1. HfAgSn in P-62m, no. 189: PET-OMAD-S (machine-learned potential) shear modulus (Hill average) 27.80 GPa, Young's modulus (Hill average) 76.88 GPa, elastic constant C11 129.9 GPa, elastic constant C12 88.31 GPa, elastic constant C13 104.2 GPa, elastic constant C33 138.1 GPa
2. LaAl2Ge2 in P-3m1, +1.5% biaxial strain in the (0001) plane, other dimensions held: PET-MAD-S 1.6 (machine-learned potential) energy relative to the unstrained cell 4.523 meV/atom, mean in-plane stress, positive in tension 2.073 GPa
3. Ag<sub>2</sub>GaAlO<sub>4</sub> in P-3m1, no. 164: DFT (PBEsol) shear modulus (Hill average) 55.69 GPa, Young's modulus (Hill average) 150.0 GPa, elastic constant C11 269.9 GPa, elastic constant C12 88.19 GPa, elastic constant C13 80.03 GPa
4. Bi4NiGa7O18 in P2: PBE+U volume 13.5 Å³ per atom
5. Ga<sub>3</sub>P<sub>2</sub>N, two-dimensional crystal: DFT (PBEsol) electron effective mass 0.14 electron masses
6. Na<sub>3</sub>ScF<sub>6</sub> in Fm-3m, no. 225: SCAN (remark: doubtful) hole mass (harmonic mean over directions) 3.572 m_e
7. Na<sub>2</sub>HgI<sub>4</sub> in I-4, no. 82: DFT (PBE) electron effective mass 0.66 electron masses
8. Cu<sub>2</sub>PbSiSe<sub>4</sub> in I-4, no. 82: PET-OMat-S+D3(BJ) (machine-learned potential) lowest optical phonon at the zone centre (negative if imaginary) 22.55 cm⁻¹
9. V<sub>3</sub>Rh<sub>2</sub>PtGa<sub>3</sub> in P-62m, no. 189: DFT (PBE) formation energy -0.41 eV per atom
10. LiNiAl<sub>2</sub> in Fm-3m, no. 225, under 8 GPa pressure: MACE-MPA-0 (machine-learned potential) (remark: without LO-TO splitting) highest zone-center phonon 526 cm⁻¹
11. NiBr2, sheet, on the lattice of NiCl2: hybrid DFT (HSE06) electron affinity 3.82 eV
12. Mg<sub>5</sub>ZnS<sub>6</sub> in C2/m, no. 12, under uniaxial strain of +1% in the [100] direction: DFT (r2SCAN) longest distance from S to its first shell of neighbours 2.619 Å, mean transverse strain -0.221 %
13. TiAlN<sub>2</sub> in P3m1, no. 156: MACE-MPA-0 (machine-learned potential) lowest optical phonon at the zone centre (negative if imaginary) 88.87 cm⁻¹
14. Rb<sub>4</sub>TiSe<sub>4</sub> in P-43m, no. 215: DFT (PBEsol) formation energy -1.16 eV per atom
15. Zn4HfSiO8 in I-4: DFT (r2SCAN) formation energy -2.28 eV per atom
16. TiMo in C2/m, +2.25% uniaxial strain along [001]: DFT (LDA) density of states within about 0.2 eV of the Fermi level 1.336 states/eV per atom, energy relative to the unstrained cell 3.360 meV/atom, uniaxial stress, positive in tension 3.583 GPa